DFT results

Ca3As4 (space group Fdd2) was studied in the study of doping limits (r2SCAN+rVV10, against HSE06's band edges), where its n-type Fermi-level pinning position below the conduction band edge equals -0.36 eV, its lowest Fermi level attainable by p-type doping, referenced to the VBM equals -0.35 eV and its higher of the two doping limits, each measured into the gap from its band edge equals -0.35 eV.
Within r2SCAN, the (301) Ir5Ru4 surface (space group I4/mmm) is found to have a r²SCAN adsorption energy of H2O of -0.68 eV, a r²SCAN adsorption energy of NH3 of -1.20 eV and an adsorption energy of H2O relative to that of NH3 at the r²SCAN level of 0.519 eV.